DFT results

reaction Zr(CH3O)(MeCp)* → Zr(CH3O)* + (MeCp)* on Si-terminated ZrSi2(021) (axes c < a < b) by harmonic transition-state theory on r2SCAN+rVV10//rev-vdW-DF2 (remark: the same calculation in rev-vdW-DF2 missed its lab check on barriers; close to its periodic image, so may depend on the cell's size; the barrier may be too low, as DFT didn't follow the whole path; a much lower path may exist) -> log10 of the forward rate constant in s⁻¹ (200 °C) -7.7, log10 of the forward rate constant in s⁻¹ (300 °C) -3.9, log10 of the forward rate constant in s⁻¹ (400 °C) -1.2, log10 of the backward rate constant in s⁻¹ (300 °C, per site at unit coverages) 4.4
Ag (Fm-3m), free-standing 0.71 nm thick (111) film, 3 atomic layers, with 6.9 H atoms/nm² adsorbed in an ordered layer on the top face by RPBE on rescaled r2SCAN geometries (remark: not checked against measurements) -> adsorption energy per H atom (against ½ H2, negative if bound, without zero-point energy) 0.32 eV